[r²SCAN] monoclinic NaTaTeO₆ [P2₁]: calculated electronic band gap = 3.0 eV
[r²SCAN] orthorhombic ReCoBe [Imma]: site magnetic moment (max.) = 0.96 μB, μ0M = 0.33 T, spin polarization ratio at the Fermi energy (absolute value) = 54 %, magnetic energy difference ΔE = E_other − EFM (lowest-energy other order) = 6 meV per magnetic atom